At the r2SCAN level, the (010) surface of CdAlSbSe (Pmn21) shows an ionization energy of 4.93 eV.